First-principles data

1. hafnium oxide HfO2 (Pca21, orthorhombic), fluorine dopant on an oxygen site adjacent to a fluorine dopant on an oxygen site (FO–FO), charge +1, spin 1/2, on the O site with 3 Hf at a mean 2.10 Å and the O site with 3 Hf at a mean 2.10 Å, about C1 symmetry, nucleus: Hf with 7 O at 2.06 to 2.23 Å, 3.33 Å from the atom with the most spin: DD-PBE0 on HSE06 geometries (remark: hardly checked against measurements for such a metal; this charge is never the stable one; the electron may be partly the host's own; the orbital term is left out, and may be large; the isotropic part lacks core polarization) isotropic ¹⁷⁷Hf hyperfine coupling a -9.49 MHz, axial ¹⁷⁷Hf hyperfine coupling b (A∥ = a + 2b) 2.06 MHz